Computed values

[PBEsol] CoAuIn3 [P3m1, No. 156], (11-20)-oriented surface, 4.5 Å film: surface energy σ = 0.91 J/m²
[r²SCAN] Fe6Ga [R-3m, No. 166], (0001)-oriented surface, 5.7 Å film: avg. NN distance rNN = 2.431 Å, separation of the film's two opposite outermost atomic planes = 4.917 Å, minimum atomic pair distance r_min = 2.410 Å
[HSE06] bct elemental tin [I4/mmm, No. 139], (001)-oriented surface, 16.9 Å film (remark: doubtful: it includes the strain energy of another functional's geometry): surface energy σ = 0.34 J/m²; vs experiment: Sn (I41/amd): mean surface energy 0.685 J/m² (in Sn vapour, wire stretching)
[PBEsol] Zr5In [Cmmm]: formation energy from the elements = -0.18 eV per atom
[PBEsol] V4W5 [C2/m, No. 12]: average DOS within approximately ±0.2 eV of the Fermi level = 0.666 states/eV per atom, GH = 96.24 GPa, polycrystalline Young's modulus (Hill) = 257.7 GPa, Poisson's ratio (Voigt–Reuss–Hill average) = 0.339, polycrystalline longitudinal sound velocity = 5.240 km s⁻¹, speed of sound (shear waves, polycrystal) = 2.587 km s⁻¹
[r2SCAN-L] Mg3Au2In [P4/mmm, No. 123] (remark: doubtful): average DOS within approximately ±0.2 eV of the Fermi level = 0.325 states/eV per atom
[HSE06] barium cadmium diphosphate [P-1, No. 2], neutral phosphorus-on-cadmium antisite defect, 44-atom cell: calculated widest DOS gap near the Fermi level EF = 2.961 eV, calculated E_gap (HOMO-LUMO) = 2.961 eV, total magnetization of the cell = 1 Bohr magnetons, maximum site-projected spin moment = 0.258 Bohr magnetons
[HISS+SOC] CaAuIn2 [Cmcm, No. 63], (001)-oriented surface, 11.3 Å film (remark: doubtful: it includes the strain energy of another functional's geometry): surface energy σ = 1.07 J/m²